DFT results

| compound | case | theory | remark | impurity segregation energy at the most favourable site with respect to a substitutional lattice site in bulk CoSi2 (negative = exothermic) [eV] |
|---|---|---|---|---|
| CoSi2 (fluorite, C1), Σ11 (113)[1-10] symmetric tilt GB, Ta on Si site | one solute atom per 0.94 nm² | RPBE | not checked against measurements | -0.49 |